Computed values

* SiO2(101) (α-cristobalite, 4.9 single silanols/nm²), band of the bend of CH bonded to two C and Ru (mixed with the skeletal bend at CH bonded to two C and Ru; the 6th highest in wavenumber of 6 such; 5 modes per cell) at the reacting site after the step O-H* + RuCpEt(CO)2 → O-Ru(C5H5)(CO)2* + C2H6, in-plane cell area of 1.6 nm²: r2SCAN+rVV10 (remark: not checked against measurements; the product may have lower forms) IR band intensity per simulation cell (electric field along the surface normal) 14 km/mol
* amorphous Si3N4 with 4.3 NH2 and 4.3 NH per nm², band of the antisymmetric N-H stretch of NH2 bonded to Si (the higher in wavenumber of 2 such; one mode per cell) at the reacting site before the step N-H* + SiMe3(NMe2) → N-SiMe3* + HNMe2, 1.2 nm² cell: r2SCAN+rVV10 (remark: not checked against measurements; one small patch, and a learned potential made the glass) IR band intensity per simulation cell (electric field along the surface normal) 3.1 km/mol
* o-HfO2 [Pca21], v_O–Zr_Hf center, charge -1, spin 1/2, on the O site with 4 Hf at a mean 2.18 Å, about C1 symmetry, nucleus: Hf with 6 O at 2.05 to 2.22 Å, 3.22 Å from the atom with the most spin: hybrid DFT (HSE06) (remark: hardly checked against measurements for such a metal; the electron may be partly the host's own; the orbital term is left out, and may be large; the isotropic part lacks core polarization) ¹⁷⁷Hf A-tensor eigenvalue of smallest magnitude -0.25 MHz, ¹⁷⁷Hf A-tensor eigenvalue of intermediate magnitude -6.02 MHz, largest-magnitude principal value of the ¹⁷⁷Hf hyperfine tensor 10.1 MHz
* the reactant complex of the gas-phase ligand exchange MoCl5 + In(CH3)3 → Mo(CH3)Cl4 + In(CH3)2Cl, doublet: ωB97X-D3(BJ) relative entropy at 298 K and 1 bar (vs. separated reactants) -174.0 J/(mol K), Hirshfeld charge of the first reactant fragment 0.22 e, excess of spin-up over spin-down electrons on the first reactant's atoms 0.99
* Mo(N(CH3)2)4 adsorbed on Mo(321) precovered with 5.4 CH3 per nm², 1.67 nm² cell: rev-vdW-DF2 (remark: this method missed its lab check on clean surfaces; the layer rearranges into a higher form than its reference, and a lower one may exist; an adsorbed state may be short-lived; the search may have missed a lower arrangement of the layer) coverage-induced change in adsorption energy from the clean surface (positive if weaker) 2.09 eV
* amorphous In-Ga-Zn-O (In:Ga:Zn = 1:4:1), O atom (bonded to 2 Ga and 1 Zn; 2.87 Å from the defect) at an O vacancy (charge 0; the missing O was bonded to 1 Ga and 2 Zn; nearest metals Zn at 1.5 Å, Ga at 1.7 Å, Zn at 1.9 Å, Ga at 3.2 Å and In at 3.6 Å): DFT (r2SCAN) (remark: such values missed their lab check; a learned potential made the glass; includes a lasting rearrangement of the glass) ¹⁷O quadrupole coupling constant (C_Q) 4.62 MHz, electric field gradient asymmetry parameter 0.79
* amorphous In-Ga-O with In:Ga = 1:2, Ga atom (bonded to 4 O; 3.03 Å from the defect) at interstitial H (charge -1; as a hydroxyl; nearest metals Ga at 2.5 Å, In at 2.7 Å, Ga at 2.8 Å, Ga at 3.0 Å and In at 3.1 Å): DFT (r2SCAN) (remark: not checked against measurements; a learned potential made the glass; metals trap two of the electrons, and in HSE06 such forms are almost never as stable as charge +1; without the cell's charged background, about 0.2 eV higher per unit of positive charge; with the core hole its sign may differ) Ga 1s binding energy shift without final-state effects, relative to the Ga average in the defect-free film 0.43 eV, initial-state Ga 1s core-level shift (CLS) from the same atom's binding energy in the pristine structure -0.07 eV
* NiSi2 [Fm-3m], dissolved Pd, rich limits set by the pure elements or spontaneous vacancies, ignoring other compounds: RPBE on r2SCAN geometries (remark: not checked against measurements) equilibrium Ea for interstitial diffusion from the ground-state site, Ni-rich 3.98 eV, equilibrium Ea for interstitial diffusion from the ground-state site, Si-rich 3.51 eV
* bare Ge(100)-p(2×2), buckled-dimer reconstruction, reaction H2S → SH* + H* (dissociative adsorption), A = 1.28 nm² per surface cell: RPBE//r2SCAN+rVV10 (remark: not checked against measurements) energy of adsorption before reaction, with negative values for bound states -0.25 eV, reaction energy relative to the separated reactants -0.84 eV, reaction energy ΔE, separated reactants → product, at the most favorable site found -1.02 eV
* wurtzite BeO, v_Be–In_Be center, in the lowest-energy configuration along its migration path: DFT-PBEsol (remark: a rival form or path lies close; not checked against measurements) relaxation volume of the defect with charge -1, electron chemical potential at the VBM 15.4 Å^3, charge-state -1 relaxation volume, Fermi level pinned to the conduction band edge 7.7 Å^3
* adsorbed H atom on H-precovered Ir(211), precoverage 9.1 × 10¹⁴ cm⁻², in-plane cell area 1.09 nm²: rev-vdW-DF2 q_ads (Bader) -0.13 e, work function change upon adsorption, ΔΦ -0.03 eV, upper end of the adsorbate's harmonic vibrational spectrum 1390 cm⁻¹
* amorphous In-Ga-Zn-O (In:Ga:Zn = 4:1:1), O atom (neighbours Zn at 1.94 Å (which has 3 O), In at 2.14 Å (6 O), In at 2.14 Å (6 O); 2.99 Å from the defect) at an O vacancy with one H 2.9 Å away (charge -1; as H on metal; the missing O was bonded to 3 In and 1 Zn; the metals nearest to the vacant site are In at 1.9 Å, In at 2.1 Å, Zn at 2.2 Å, In at 2.2 Å and In at 3.6 Å): LAK ΔSCF on r2SCAN geometries (remark: not checked against measurements; a learned potential made the glass; it may ionize in a larger cell; metals trap two of the electrons, and in HSE06 such forms are almost never as stable as charge +1; without the cell's charged background, about 0.2 eV higher per unit of positive charge) O 1s BE shift vs. mean O BE of the defect-free film -0.72 eV
* fluorine-terminated β-phase Ga2O3(010), terminal F 2.9 nm⁻², bridging F 8.7 nm⁻², etch step *GaF3 + *O + HF(g) + H2O(g) → *GaF3-F + *O-H + H2O(g) (HF splitting its H-F bond over GaF3 and O, with H2O as the proton's relay), simulation cell of 1.37 nm²: r2SCAN+rVV10 (remark: the surface is metastable, as it has a lower form) shift in the out-of-plane dipole per cell relative to the pre-step surface (positive toward vacuum, after reaction and loss of any volatile product) -0.38 e Å
* NH2- and H-covered GaN(10-10), each outermost Ga bearing one NH2 and each outermost N one H, reaction NH2* + N2H4 → NHNH2* + NH3 (surface group's replacement), A = 0.99 nm² per surface cell: transition-state theory on r2SCAN+rVV10 (remark: not checked against measurements; a lower path may exist) log10(k/s⁻¹) from the adsorbed state at 300 °C -2.7, log10(k/s⁻¹) from the adsorbed state at 400 °C -0.5
* zinc-blende GaAs [F-43m], B on Ga's site next to interstitial H, charge 0, spin 1/2, about C3v symmetry, nucleus: Ga with 4 As at 2.44 to 2.46 Å, 5.95 Å from the atom with the most spin, mean of 3 alike: DD-PBE0 on HSE06 geometries net unpaired spin inside the atomic Voronoi polyhedron 0.014 electrons
* bare Pt(111) substrate, ordered monolayer of the phosphonic acid C12H27O3P (R-PO(OH)2 → RPO3H* + ½ H2, R = dodecyl), 5 molecules/nm², 1 per cell: BEEF-vdW on rev-vdW-DF2 geometries (remark: this kind of calculation missed its lab check; such changes were mostly too negative; includes a rearrangement of the surface) change in work function after coating (Δφ) -2.15 eV
* interstitial O near the interface of amorphous Al2O3 on amorphous InGaZnO4, 4.4 Å into the amorphous InGaZnO4 from interface 1, bonded to 2 O at charge +2, bonded to 2 Ga + 1 Zn at charge -2: TASK (remark: one site in one model; one charge is only metastable; the glass itself may hold the carrier; includes a wider rearrangement of the stack; the defect moves or rebonds away from this site; its depth differs with its charge; the same calculation in HSE06 missed its lab check) Et − Ev (+2/0), a-InGaZnO4 -0.20 eV
* gaseous PbZn(hfac)4, from the crystal with space group P21/c, Z = 8 per primitive cell, ordered model of the disordered structure: rev-vdW-DF2 total dipole moment 2.04 D, average Pb-O bond distance 2.378 Å, average Zn-O bond distance 2.043 Å
* bimolecular gas-phase insertion step SiF2 + SiH(CH3)3 → CH3Si(CH3)2SiHF2: ωB97X-D3(BJ) length of the reacting Si–H bond in the first reactant 1.49 Å, Mayer bond order in reactant 1 of the Si–H bond involved in the reaction 0.94, Si Hirshfeld charge (first reactant) 0.36 e
* RhSi [Pnma], free-standing 1.91 nm thick (001) film, 24 atomic planes, both surfaces ending in Si 0.93 Å above the adjacent Rh plane as cut: PBEsol on rescaled r2SCAN geometries density of states at the Fermi level 0.289 states/(eV atom)
* reaction Si3H8* → SiH3SiH2SiH2* + H* on Si-terminated C54-TiSi2(111) precovered with 3.9 (Cp) per nm², in-plane cell area 1.82 nm²: harmonic transition-state theory on RPBE//rev-vdW-DF2 (remark: it may split as it lands; the layer has a lower arrangement that the search missed; the barrier may be too high, as the path starts above the reactants' lowest state; the barrier may be too low, as DFT didn't follow the whole path; the reactant is unbound in this method, so this means little) log10 of the rate constant of the forward reaction in s⁻¹ at 200 °C -16.3, log10 of the rate constant of the forward reaction in s⁻¹ at 300 °C -11.4, log10 of the rate constant of the forward reaction in s⁻¹ at 400 °C -8.0
* the gas-phase insertion TiCl4 + SiHCl → Ti(SiHCl2)Cl3: ωB97X-D3(BJ) product Ti-Cl distance for the bond that was broken 3.68 Å, Ti-Cl Mayer BO (cleaved bond, product) 0.05, interatomic distance R(Ti-Si) of the newly created bond in the product 2.50 Å, Ti-Si Mayer BO (bond formed, product) 0.93, interatomic distance R(Si-Cl) of the newly created bond in the product 2.04 Å, Si-Cl Mayer BO (bond formed, product) 1.18
* gaseous MoH((CH3)3CNH)((CH3)3CN)Cl2: ωB97X-D3(BJ) permanent dipole moment 6.36 D
* TaN [P-6m2], Os_N, chemical-potential range limited by precipitation of the pure elements or by vacancies forming spontaneously, without other compounds as competing phases: optB86b-vdW on r2SCAN geometries (remark: not checked against measurements; may not be converged with the cell's size) solution energy of Os under Ta-rich conditions, relative to bulk Os 9.28 eV, solution energy of Os under N-rich conditions, relative to bulk Os 11.95 eV